First-principles data

With DFT-HSE06, we obtain for RbIO3 [Pmn21, no. 31] a lowest optical phonon at the zone centre (negative if imaginary) of -25.31 cm⁻¹.
Calculations on Sr4Ag [Pm-3m] with PET-OMat-S (machine-learned potential) yield a longitudinal speed of sound in a polycrystal of 3.034 km/s, a transverse speed of sound in a polycrystal of 1.720 km/s and an elastic Debye temperature of 155.1 K.